- [GaF₂(OH)(H₂O)₃] in water, octahedral, singlet: ωB97M-V/SMD//B3LYP-D4 with no outer waters smallest Ga–F Wiberg bond index (WBI) 0.50, largest Ga–F Wiberg bond order 0.51, bond order between gallium and coordinated OH⁻ from Wiberg analysis 0.63, lowest Wiberg index between gallium and an aqua ligand 0.27, highest Wiberg bond index (WBI) between Ga and a coordinated water molecule 0.31